Within r²SCAN+U, Fe<sub>3</sub>F<sub>8</sub>·2H<sub>2</sub>O (P-1) is found to have a C11 of 79.1 GPa, a C12 of 31.4 GPa, a C13 of 31.3 GPa, a C22 of 81.2 GPa, a C23 of 32.8 GPa and a C33 of 112 GPa.
MoNiIr<sub>2</sub> (Pmmn) was studied in r²SCAN, where its C11 equals 572 GPa, its C12 equals 189 GPa, its C13 equals 239 GPa, its C22 equals 550 GPa, its C23 equals 212 GPa and its C33 equals 506 GPa.
AuO (C2/m) was studied in r²SCAN+rVV10, where its C11 equals 53.7 GPa, its C12 equals 35.8 GPa, its C13 equals 65.4 GPa, its C22 equals 222 GPa, its C23 equals 68.8 GPa and its C33 equals 151 GPa.
Sr<sub>2</sub>Pt<sub>4</sub>Si<sub>2</sub>As (I-4m2) was studied in r²SCAN, where its C11 equals 168 GPa, its C12 equals 68.5 GPa, its C13 equals 92.2 GPa, its C33 equals 191 GPa, its C44 equals 57.5 GPa and its C66 equals 23.4 GPa.
Within r²SCAN, YScPt<sub>2</sub> (P2<sub>1</sub>/m) is found to have a C46 of -1.8 GPa.
Fe<sub>3</sub>CoB<sub>4</sub> (Pm) was studied in r²SCAN, where its C46 equals 1.5 GPa.
Y<sub>2</sub>TiPt<sub>3</sub>Ga<sub>4</sub> (P-4m2) was studied in r²SCAN, where its C11 equals 138 GPa, its C12 equals 110 GPa, its C13 equals 124 GPa, its C33 equals 173 GPa, its C44 equals 36.5 GPa and its C66 equals 43.9 GPa.
Within r²SCAN+rVV10, BiSiSe<sub>3</sub> (R-3) is found to have a C11 of 78.7 GPa, a C12 of 29.7 GPa, a C13 of 11.4 GPa, a C33 of 27.7 GPa, a C44 of 8.7 GPa and a C14 of -0.2 GPa.
Within r²SCAN+rVV10, WS8Cl6 (P-1) is found to have a C24 of -0.6 GPa, a C25 of 0.5 GPa, a C26 of -1.4 GPa, a C34 of 0.3 GPa, a C35 of -0.7 GPa and a C36 of 0.1 GPa.
SrIrO<sub>3</sub> (C2/c) was studied in r²SCAN (remark: elastically unstable), where its C46 equals 14.0 GPa.
SrFe<sub>3</sub>Si<sub>2</sub> (P6<sub>3</sub>/mmc) was studied in r²SCAN, where its C11 equals 204 GPa, its C12 equals 83.0 GPa, its C13 equals 28.6 GPa, its C33 equals 157 GPa and its C44 equals 51.5 GPa.
Within r²SCAN, Ni<sub>3</sub>Pd (P6<sub>3</sub>/mmc) is found to have a C11 of 336 GPa, a C12 of 155 GPa, a C13 of 118 GPa, a C33 of 341 GPa and a C44 of 42.7 GPa.
Within r²SCAN+rVV10, C<sub>7</sub>H<sub>5</sub>NO<sub>5</sub>Pb (P2<sub>1</sub>/c) is found to have a C11 of 98.0 GPa, a C12 of 35.3 GPa, a C13 of 23.7 GPa, a C22 of 46.1 GPa, a C23 of 14.0 GPa and a C33 of 34.9 GPa.
CsSi(P<sub>2</sub>O<sub>7</sub>)F (P2<sub>1</sub>) was studied in r²SCAN, where its C46 equals 0.0 GPa.
Within r²SCAN, Fe2AuAl (I4/mmm) is found to have a C11 of 198 GPa, a C12 of 192 GPa, a C13 of 96.1 GPa, a C33 of 229 GPa, a C44 of 69.8 GPa and a C66 of 139 GPa.
Ag<sub>2</sub>GeSiTe<sub>4</sub> (Fmm2) was studied in r²SCAN+rVV10, where its C44 equals 10.3 GPa, its C55 equals 16.9 GPa and its C66 equals 9.8 GPa.
Within r²SCAN, Sr<sub>2</sub>PdPt<sub>4</sub>Si<sub>3</sub> (P-4m2) is found to have a C11 of 158 GPa, a C12 of 91.8 GPa, a C13 of 124 GPa, a C33 of 177 GPa and a C66 of 13.1 GPa.
Within r²SCAN+rVV10, PtCr<sub>2</sub>Te<sub>6</sub> (P-31m) is found to have a C11 of 75.7 GPa, a C12 of 37.1 GPa, a C13 of 30.1 GPa, a C33 of 36.2 GPa, a C44 of 12.7 GPa and a C15 of 8.2 GPa.
Within r²SCAN, La<sub>4</sub>Mg<sub>3</sub>Ni<sub>2</sub> (P2/m) is found to have a C11 of 51.6 GPa, a C12 of 35.8 GPa, a C13 of 30.4 GPa, a C22 of 53.2 GPa, a C23 of 29.4 GPa and a C33 of 44.2 GPa.
Within r²SCAN, lithium indium double molybdate (C2/c) is found to have a C44 of 65.3 GPa, a C55 of 61.7 GPa, a C66 of 49.2 GPa, a C15 of 3.8 GPa, a C25 of -6.2 GPa and a C35 of 17.9 GPa.
Within r²SCAN, Cu<sub>4</sub>SbP<sub>10</sub> (R3m) is found to have a C11 of 146 GPa, a C12 of 46.5 GPa, a C13 of 40.3 GPa, a C33 of 203 GPa, a C44 of 53.7 GPa and a C14 of 16.2 GPa.
Tm<sub>5</sub>Si<sub>2</sub>Sb<sub>2</sub> (Cmce) was studied in r²SCAN, where its C11 equals 156 GPa, its C12 equals 37.5 GPa, its C13 equals 37.9 GPa, its C22 equals 139 GPa, its C23 equals 20.6 GPa and its C33 equals 138 GPa.
Ca<sub>6</sub>Sb<sub>3</sub>P (P2<sub>1</sub>/c) was studied in r²SCAN+rVV10, where its C11 equals 59.3 GPa, its C12 equals 31.7 GPa, its C13 equals 21.2 GPa, its C22 equals 77.1 GPa, its C23 equals 25.4 GPa and its C33 equals 50.1 GPa.
Within r²SCAN, La<sub>3</sub>Pd<sub>6</sub>Ga<sub>2</sub> (Im-3m) is found to have a C11 of 110 GPa, a C12 of 62.3 GPa and a C44 of 51.7 GPa.
Within r²SCAN+rVV10, Sb<sub>4</sub>Te<sub>2</sub>S (R-3m) is found to have a C11 of 88.8 GPa, a C12 of 23.8 GPa, a C13 of 22.8 GPa, a C33 of 24.8 GPa, a C44 of 23.2 GPa and a C14 of 13.6 GPa.
Mn2P2O7 (P21/c) was studied in r²SCAN+U, where its C11 equals 165 GPa, its C12 equals 92.3 GPa, its C13 equals 88.5 GPa, its C22 equals 185 GPa, its C23 equals 91.1 GPa and its C33 equals 162 GPa.
TiTa<sub>4</sub>S<sub>10</sub> (R3m) was studied in r²SCAN+rVV10, where its C11 equals 196 GPa, its C12 equals 68.1 GPa, its C13 equals 7.4 GPa, its C33 equals 47.2 GPa, its C44 equals 10.2 GPa and its C14 equals -2.5 GPa.
Within r²SCAN+rVV10, C<sub>30</sub>H<sub>22</sub>Co<sub>2</sub>N<sub>4</sub>O<sub>10</sub> (P-1) is found to have a C44 of 15.3 GPa, a C55 of 6.4 GPa, a C66 of 10.5 GPa, a C14 of 4.3 GPa, a C15 of -1.1 GPa and a C16 of -2.1 GPa.
La<sub>3</sub>AuZn<sub>2</sub> (P4/mmm) was studied in r²SCAN, where its C11 equals 87.1 GPa, its C12 equals 42.2 GPa, its C13 equals 41.6 GPa, its C33 equals 79.9 GPa, its C44 equals 28.1 GPa and its C66 equals 34.0 GPa.
Ba<sub>2</sub>CoCl<sub>6</sub> (P2<sub>1</sub>/c) was studied in r²SCAN+U+rVV10, where its C11 equals 64.7 GPa, its C12 equals 31.5 GPa, its C13 equals 22.3 GPa, its C22 equals 62.4 GPa, its C23 equals 28.2 GPa and its C33 equals 69.4 GPa.
Sr<sub>5</sub>AuZn<sub>4</sub> (P4/mmm) was studied in r²SCAN, where its C11 equals 53.3 GPa, its C12 equals 19.8 GPa, its C13 equals 20.1 GPa, its C33 equals 51.7 GPa, its C44 equals 19.3 GPa and its C66 equals 21.3 GPa.
Within r²SCAN+U, Sr4CaFe5O15 (P4/m) is found to have a C16 of 8.8 GPa.